First-principles data

tetragonal actinium nickel aluminum oxide Ac4NiAl3O12 (I4/mmm, #139) / r²SCAN+U / Vzz at the Ni nucleus -8.74 ×10²¹ V/m² / asymmetry parameter of the electric field gradient at Ni 0.00 / absolute value of the nuclear quadrupole coupling constant of nickel 34.2 MHz / frequency of the uppermost Ni NQR line 17.1 MHz / Vzz at the Ac nucleus -2.54 ×10²¹ V/m² / asymmetry parameter of the electric field gradient at Ac 0.40
D019 Fe3Sn / DFT-r2SCAN / Vzz at the Fe nucleus -2.43 ×10²¹ V/m² / asymmetry parameter of the electric field gradient at Fe 0.87 / Vzz at the Sn nucleus 0.03 ×10²¹ V/m²
hexagonal lanthanum nickel aluminum germanide La3NiAl3Ge2 (P-62m, #189) / DFT-r2SCAN / Vzz at the Ge nucleus -14.1 ×10²¹ V/m² / asymmetry parameter of the electric field gradient at Ge 0.01 / absolute value of the nuclear quadrupole coupling constant of germanium 66.6 MHz / frequency of the uppermost Ge NQR line 11.1 MHz
monoclinic Mg-Pd-Au compound Mg2Pd3Au4 (C2/m, #12) / DFT-r2SCAN / Vzz at the Mg nucleus 0.17 ×10²¹ V/m² / asymmetry parameter of the electric field gradient at Mg 0.27 / absolute value of the nuclear quadrupole coupling constant of magnesium 0.808 MHz / frequency of the uppermost Mg NQR line 0.239 MHz
triclinic C14H14N2O2S (P-1, #2) / r²SCAN+rVV10 / Vzz at the S nucleus 15.5 ×10²¹ V/m² / asymmetry parameter of the electric field gradient at S 0.40 / absolute value of the nuclear quadrupole coupling constant of sulfur 26.0 MHz / frequency of the uppermost S NQR line 13.3 MHz
triclinic C39H32CuIOP2 (P1, #1) / r²SCAN+rVV10 / Vzz at the Cu nucleus 12.0 ×10²¹ V/m² / asymmetry parameter of the electric field gradient at Cu 0.30 / absolute value of the nuclear quadrupole coupling constant of copper 63.7 MHz / frequency of the uppermost Cu NQR line 32.3 MHz / Vzz at the O nucleus 16.5 ×10²¹ V/m² / asymmetry parameter of the electric field gradient at O 0.73
Sr2TlSi2 (Cmmm) / DFT-r2SCAN / Vzz at the Si nucleus -1.77 ×10²¹ V/m² / asymmetry parameter of the electric field gradient at Si 0.18
orthorhombic molybdenum ruthenium silicide Mo2RuSi (Immm, #71) / DFT-r2SCAN / Vzz at the Mo nucleus 4.91 ×10²¹ V/m² / asymmetry parameter of the electric field gradient at Mo 0.13 / absolute value of the nuclear quadrupole coupling constant of molybdenum 2.61 MHz / frequency of the uppermost Mo NQR line 0.781 MHz / Vzz at the Ru nucleus 8.23 ×10²¹ V/m² / asymmetry parameter of the electric field gradient at Ru 0.15
monoclinic Rh-Ag-Zn compound RhAgZn4 (C2/m, #12) / DFT-r2SCAN / Vzz at the Rh nucleus 3.43 ×10²¹ V/m² / asymmetry parameter of the electric field gradient at Rh 0.27 / Vzz at the Ag nucleus -1.57 ×10²¹ V/m² / asymmetry parameter of the electric field gradient at Ag 0.44
hexagonal titanium tantalum gallium carbide TiTaGaC (P6_3mc, #186) / DFT-r2SCAN / Vzz at the C nucleus 0.22 ×10²¹ V/m² / asymmetry parameter of the electric field gradient at C 0.00
orthorhombic yttrium aluminum telluride Y2AlTe (Cmcm, #63) / r²SCAN+rVV10 / Vzz at the Al nucleus 0.82 ×10²¹ V/m² / asymmetry parameter of the electric field gradient at Al 0.90 / absolute value of the nuclear quadrupole coupling constant of aluminum 2.91 MHz / frequency of the uppermost Al NQR line 0.782 MHz / Vzz at the Te nucleus 2.30 ×10²¹ V/m² / asymmetry parameter of the electric field gradient at Te 0.71
triclinic Pb5H2Cl12 (P-1, #2) / r²SCAN+rVV10 / Vzz at the H nucleus 1.77 ×10²¹ V/m² / asymmetry parameter of the electric field gradient at H 0.03 / absolute value of the nuclear quadrupole coupling constant of hydrogen 0.122 MHz / frequency of the uppermost H NQR line 0.093 MHz
hexagonal Sc-Ag-Sn compound ScAgSn (P6_3mc, #186) / DFT-r2SCAN / Vzz at the Sn nucleus 6.06 ×10²¹ V/m² / asymmetry parameter of the electric field gradient at Sn 0.00
hexagonal zirconium selenide Zr3Se4 (P6_3/m, #176) / r²SCAN+rVV10 / Vzz at the Zr nucleus 3.99 ×10²¹ V/m² / asymmetry parameter of the electric field gradient at Zr 0.72 / absolute value of the nuclear quadrupole coupling constant of zirconium 17.0 MHz / frequency of the uppermost Zr NQR line 4.71 MHz
tetragonal Sr-Cd-In-Ga compound SrCdInGa2 (I-4m2, #119) / DFT-r2SCAN / Vzz at the In nucleus -8.56 ×10²¹ V/m² / asymmetry parameter of the electric field gradient at In 0.00 / absolute value of the nuclear quadrupole coupling constant of indium 160 MHz / frequency of the uppermost In NQR line 26.6 MHz / Vzz at the Ga nucleus -1.80 ×10²¹ V/m² / asymmetry parameter of the electric field gradient at Ga 0.69
EuTc2O8 (P-3m1) / r²SCAN+rVV10 / Vzz at the Tc nucleus 4.83 ×10²¹ V/m² / asymmetry parameter of the electric field gradient at Tc 0.00 / absolute value of the nuclear quadrupole coupling constant of technetium 15.1 MHz / frequency of the uppermost Tc NQR line 2.51 MHz